DFT results

low-density a-InGaZnO4 (ρ = 5.53 g/cm³), Zn atom (bonded to 5 O; 3.06 Å from the defect) at interstitial H (charge -1; as a hydroxyl; nearest metals Zn at 2.3 Å, Zn at 2.4 Å, Ga at 3.0 Å, In at 3.0 Å and Zn at 3.0 Å) by DFT-r2SCAN (remark: such values missed their lab check; a learned potential made the glass; metals trap two of the electrons, and in HSE06 such forms are almost never as stable as charge +1; includes a lasting rearrangement of the glass) -> quadrupole coupling C_Q of ⁶⁷Zn -26.0 MHz, field-gradient asymmetry η 0.71